Calculated properties

When Pd3In (space group Pmma) is calculated with DFT (PBEsol), the resistivity ρ at 300 K is 7.0 micro-ohm cm.